Task: estimate the DD-PBE0 on HSE06 geometries result for Ba on Hf's site next to a vacancy of O in monoclinic HfO2 (space group P21/c) (charge +1, spin 1/2, on the O site with 3 Hf at a mean 2.08 Å, about C1 symmetry, nucleus: O with 3 Hf at 2.05 to 2.18 Å and 1 O at 2.31 Å, 2.31 Å from the atom with the most spin) (remark: this charge is never the stable one).
Answer: isotropic part of the ¹⁷O hyperfine tensor -38.4 MHz, ¹⁷O anisotropic HFCC A_aniso (A∥ = A_iso + 2A_aniso) -39.4 MHz, ¹⁷O CQ -3.38 MHz and net spin within the atom's Voronoi cell 0.237 electrons